Simulation summary

According to HSE06-D3(BJ), the band of the bend of SeH bonded to Hf (mixed with the torsion of OH bonded to Si; one mode per cell) at the reacting site after the step O-HfCl3* + H2Se → O-HfCl2(SeH)* + HCl (earlier: HfCl4 binds at O-H and loses Cl as HCl) on α-cristobalite SiO2(101) with a single-silanol density of 4.9 nm⁻² (A_cell = 1.6 nm²) (remark: not checked against measurements; the product may have lower forms; less sure, as it couples to atoms that were held) has an IR intensity per cell with the field normal to the surface of 0.9 km/mol.